[HSE06 hybrid DFT] Tl2SnF2Br3Cl (Cm) (remark: doubtful: it includes the strain energy of another functional's geometry): Tl2SnF2Cl4–Tl2SnF2Br4 mixing energy (C2/m endmembers as reference) = -0.080 meV/atom